In2AlGaO6 (Pm) by LDA (remark: doubtful: it includes the strain energy of another functional's geometry) => mixing enthalpy with respect to R3m InAlO3 and R3m InGaO3 -1.682 meV atom⁻¹